Simulation summary

With r2SCAN meta-GGA, we obtain for Al2 Hf1 Mg1 N4 [R-3m, #166] a volume of 11 Å³ per atom.